First-principles data

At the r2SCAN+rVV10 level, the etch step (*O)SiF3 + HF(g) → *OH + SiF4(g) (HF breaking the last Si-O back bond; once the site has reacted with 2 HF) on amorphous SiO₂ with an OH coverage of 4.1 nm⁻² (Si site, starting bonds (Å): F 1.57, F 1.57, F 1.57, O 1.59, cell 1.45 nm²) (remark: not checked against measurements; one patch of a glass that a learned potential made; one site of one small amorphous model; the surface is metastable, as it has a lower form) shows an adsorption energy before reaction (negative if bound) of -0.81 eV, a reaction energy (from the separated reactants to the separated products) of 0.05 eV, a reaction energy (from the separated reactants to the separated products, at the best site found) of -0.13 eV and a reaction energy (from the separated reactants to the adsorbed products, before desorption) of -0.38 eV.
At the rev-vdW-DF2//r2SCAN+rVV10 level, the reaction SnCl4(g) + H* → SnCl3* + HCl(g) (exchange with a surface group; the two bonds swap partners) at a surface Si atom on hydrogen-passivated silicon (110) surface (A = 1.25 nm² per surface cell) (remark: not checked against measurements) shows an adsorption energy before reaction (negative if bound) of -0.33 eV, a reaction energy (from the separated reactants to the separated products) of -0.14 eV, a reaction energy (from the separated reactants to the adsorbed products, before desorption) of -0.40 eV and a desorption energy of the gaseous product of 0.26 eV.